With HSE06+SOC, we obtain for electrons in InAsS3 [Cmc21] a peak τ-scaled power factor σS²/τ at 300 K of 6.1 ×10¹⁰ W/(m K² s), a peak τ-scaled power factor σS²/τ at 600 K of 21 ×10¹⁰ W/(m K² s) and a peak τ-scaled power factor σS²/τ at 900 K of 43 ×10¹⁰ W/(m K² s). With r2SCAN+SOC, we obtain for Ag2KPS4 [I-42m, no. 121] an equilibrium electron-hole pair density of the undoped crystal at 900 K of 1.4e+15 per cm³.